DFT results

Within GGA-PBEsol, Ta2WSi6 in C222 is found to have a density of states within about 0.2 eV of the Fermi energy of 0.288 states/eV per atom. TiNi5 in F-43m was studied in LDA, where its density of states within about 0.2 eV of the Fermi energy equals 1.043 states/eV per atom, its isotropic shear modulus μ (Hill approximation) equals 113.2 GPa, its Hill-averaged Young's modulus equals 292.9 GPa, its elastic stiffness coefficient c11 equals 368.4 GPa, its elastic stiffness coefficient c12 equals 171.5 GPa and its elastic stiffness coefficient c44 equals 124.2 GPa.